Calculations on TaCoNi₂ (#59) with EAM (force field) yield a volume of 12.1 Å³ per atom.
With r2SCAN, we obtain for TiVIr₆ (#187) (under 10 GPa) a density of states within about 0.2 eV of the Fermi level of 0.505 states/eV per atom.
Calculations on Sc₃SnN₂ (#194) with optB88-vdW yield a volume of 15.0 Å³ per atom.
With PET-OMat-S (machine-learned potential), we obtain for VCuZn2 (P4/mmm) (remark: not the ground state; without LO-TO splitting) a highest zone-center phonon of 267 cm⁻¹.
Calculations on Hg₃Zn₃Se₄Te₂ (#8) ((100) plane strained biaxially by +1.6%) with HSE06 yield a lattice constant a of 15.69 Å, a lattice constant b of 4.372 Å, a lattice constant c of 10.44 Å, a density of 6.619 g/cm³, a mean distance to the nearest neighbour of 2.573 Å and a shortest distance from Te to its first shell of neighbours of 2.646 Å.
Calculations on Cd2Zn2Se3Te (C2) with evGW0@r²SCAN yield a calculated smallest direct gap of 1.820 eV.
With mBJ, we obtain for SiO₂ (#40) (under 4 GPa) an electron effective mass of 0.62 electron masses. In experiments on SiO2 (amorphous), the electron mass is 0.5 m_e (film, tunnelling effective mass, thermally grown thin oxide, Fowler-Nordheim tunnelling).
Calculations on Cs2Ca2PAs (P4mm) with r2SCAN yield an onset of strong absorption (10 per μm) of 2.575 eV, a reflectance at 589 nm of 23.57 %, a refractive index at 589 nm of 2.887, an extinction coefficient at 589 nm of 0.023, a refractive index at 193 nm of 1.081 and an extinction coefficient at 193 nm of 1.055.
Calculations on C₁₀H₄N₂S₂ (#14) with HSE06+D3(BJ) yield an electron effective mass of 2.45 electron masses.
Calculations on CsPbCO₃H (#187) (under 1.5 GPa) with PET-OMat-S (machine-learned potential) yield a volume of 17.8 Å³ per atom.
Calculations on RbLiGeF6 (P312) (+3% biaxial strain in the (11-20) plane) with HSE06 yield a calculated band gap of 8.50 eV.
Calculations on HfZrTi2Nb4Ge4 (Amm2) (at 8 GPa) with TM yield a density of states within about 0.4 eV of the Fermi level of 0.526 states/eV per atom.
Calculations on Y3SbO6 (R-3) with vdW-DF2 yield a formation energy of -3.30 eV per atom.
Calculations on vacancy-ordered double perovskite Cs₂TeBr₆ (#225) (+1.5% strain applied along the [001] axis) with r²SCAN0 yield a calculated smallest direct gap of 3.812 eV.
Calculations on TiAu₄Zn₃ (#139) with r2SCAN (remark: doubtful: it includes the strain energy of another functional's geometry) yield an energy relative to the P4/mmm order of 16.35 meV/atom.
Calculations on Fe4CoPd2Ni (I4/mmm) (-1.2% biaxial strain in the (001) plane) with LDA yield a magnetic moment of 1.59 μB per atom.